Calculations on the (11-1) surface of dilead molybdate (Pb2MoO5) [C2/m] with r2SCAN yield a VBM depth below vacuum of 5.26 eV.

With PBEsol, we obtain for dizirconium silicide (Zr2Si) [I4/mcm] a bulk modulus K of 135 GPa.